First-principles data

LDA (VWN) run on Li2SrAsH (Cmcm) finished: average electron effective mass = 0.71 mₑ
vdW-DF3-opt2 run on Ca5O6Zn (C2/m) finished: average electron effective mass = 0.40 mₑ
rVV10 run on S2Sn (R-3m), sheet, 1L finished: average electron effective mass = 0.40 mₑ
N12 run on Cs2H6Si (Fm-3m) finished: average electron effective mass = 0.45 mₑ